First-principles data

r2SCAN meta-GGA predicts that an Ir_Sb⁰ center in skutterudite iridium triantimonide (calculated in a cell of 32 atoms) has an average outward displacement of the defect's nearest neighbors of -0.135 angstrom and a max. displacement of host atoms of 0.274 angstrom.
DFT (PBE) gives a V_S⁰ center (site 6 of 6) in Cd1 S3 Zn2 [P3m1] (calculated in a cell of 36 atoms) an average outward displacement of the defect's nearest neighbors of -0.076 angstrom and a max. displacement of host atoms of 0.815 angstrom.
DFT (PBE) predicts that a V_Be⁰ center (site 2 of 2) in Be3 O4 Zn1 [Amm2] (calculated in a cell of 32 atoms) has an average outward displacement of the defect's nearest neighbors of 0.307 angstrom and a max. displacement of host atoms of 0.350 angstrom.
r2SCAN meta-GGA predicts that a V_Ti⁰ center in C3 Hf2 Ti1 [P-3m1] (calculated in a cell of 24 atoms) has an average outward displacement of the defect's nearest neighbors of 0.093 angstrom and a max. displacement of host atoms of 0.094 angstrom.
DFT (PBEsol) predicts that a neutral W-on-Mo antisite in WMo2Pt6 [C2/m] (27-atom cell) has an average outward displacement of the defect's nearest neighbors of -0.001 angstrom and a max. displacement of host atoms of 0.010 angstrom.
DFT (PBEsol) predicts that a V_Cu⁰ center in Cu1 Ir1 [P-6m2] (calculated in a cell of 36 atoms) has an average outward displacement of the defect's nearest neighbors of -0.026 angstrom and a max. displacement of host atoms of 0.036 angstrom.
DFT (PBE) predicts that a neutral Se vacancy (site 2 of 2) in IrSeTe [R3] (24-atom cell) has an average outward displacement of the defect's nearest neighbors of 0.004 angstrom and a max. displacement of host atoms of 0.354 angstrom.
r2SCAN meta-GGA predicts that a V_Ag⁰ center (site 1 of 2) in Ag6 In1 Sn1 [P4/mmm] (calculated in a cell of 32 atoms) has an average outward displacement of the defect's nearest neighbors of -0.038 angstrom and a max. displacement of host atoms of 0.073 angstrom.